Simulation summary

When the reaction Ge2H6(g) → GeH3* + GeH3* (dissociative adsorption; the two halves go to facing atoms of two dimer rows) at whichever two nearby dimer atoms give the lowest path (bare Ge and bare Ge) on clean Si(001)-2×1 capped by two atomic layers of Ge (surface cell area 2.36 nm²) is calculated with transition-state theory on r2SCAN+rVV10 (remark: this method missed its lab check on barriers), the log10 of the number of barrier crossings per second per free site from the gas at 1 Torr, 400 °C is 0.6, the log10 of the number of barrier crossings per second per free site from the gas at 1 Torr, 600 °C is 0.9, the log10 of the number of barrier crossings per second per free site from the gas at 1 Torr, 800 °C is 1.1, the log10 of the number of barrier crossings per second per free site from the gas at 1 Torr, 1000 °C is 1.2, the log10 of the rate constant in s⁻¹ from the adsorbed state at 400 °C is 7.3 and the log10 of the rate constant in s⁻¹ from the adsorbed state at 600 °C is 8.4.
When a Si dangling bond (backed by three Si, a centre of the Pb family) near the interface of SiO2 on Si(110) (0.8 Å into the Si from interface 2) is calculated with r2SCAN (remark: one site in one model; the same calculation in HSE06 failed its lab check), the effective correlation energy U for defect charge q = 0 is 0.94 eV.